Simulation summary

Compound & Symmetry & Case & Theory & Remark & Result & experimental value \\
\hline
NdRh6Ge4 & P-6m2 & - & SG4 & - & volume 15.3 Å³/atom & - \\
SeOCl2 & P21/m & - & r²SCAN+D3(BJ) & - & onset of strong absorption (10 per μm) 3.649 eV; reflectance at 589 nm 13.22 %; refractive index at 589 nm 2.143; extinction coefficient at 589 nm 0.000; refractive index at 193 nm 1.290; extinction coefficient at 193 nm 0.459 & - \\
Al$_7$P$_6$Sb & Cm & under 0.5 GPa pressure & PBEsol & - & hole mass (harmonic mean over directions) 0.343 m_e & - \\
RhCo$_4$Ga$_5$ & P4/mmm & - & r2SCAN & doubtful; without LO-TO splitting & highest zone-center phonon frequency 260 cm-1 & - \\
Li$_2$SnF$_6$ & P312 & - & PBEsol & - & formation energy -2.73 eV/atom & - \\
NbSn$_3$Se$_7$Te & P3m1 & - & PBEsol+DMFT & - & largest lasting moment of a d shell in the paramagnet 0.312 μB; largest instantaneous moment of a d shell 1.734 μB; mass enhancement of the quasiparticles 1.097 & - \\
LaCuO$_3$ & Pm$\bar{3}$m & under 8 GPa pressure & r²SCAN+SOC & - & density of states within about 0.2 eV of the Fermi level 0.210 states/eV per atom & - \\
ZrPtS$_4$ & P2/m & - & GW (G0W0 from r²SCAN) & - & calculated band gap 1.61 eV & - \\
Tl$_2$HCl & P4/mmm & - & PET-OMAD-S (machine-learned potential) & without LO-TO splitting & highest zone-center phonon frequency 127 cm-1 & - \\
Ga$_2$Al$_4$AsBi$_5$ & P3m1 & (11$\bar{2}$0) plane strained biaxially by -2% & PBEsol & - & lattice constant a 4.364 Å; lattice constant c 21.12 Å; density 6.405 g/cm³; mean distance to the nearest neighbour 2.640 Å; shortest distance from As to its first shell of neighbours 2.453 Å; longest distance from As to its first shell of neighbours 2.622 Å & - \\
zinc-blende GaN & F-43m & - & HSE06 & - & calculated smallest direct gap 3.047 eV & band gap 3.3 eV (zincblende, 0 K, direct) \\
In$_4$GaN$_5$ & I$\bar{4}$ & - & HSE12 & - & volume 14.4 Å³/atom & - \\
NbRe$_3$Se$_6$Te$_2$ & P3m1 & - & rev-vdW-DF2 & - & formation energy -0.21 eV/atom & - \\
Hf2Pt2GaBi & P-4m2 & - & PET-OMat-S+D3(BJ) (machine-learned potential) & - & formation energy -0.76 eV/atom & - \\
CaAc$_2$O$_4$ & I4/mmm & - & r2SCAN & - & volume 17.1 Å³/atom & - \\
Cd$_2$SnSiAs$_4$ & Aem2 & - & vdW-DF3-opt2 & doubtful: it includes the strain energy of another functional's geometry & energy relative to the I-4 order 19.72 meV/atom & - \\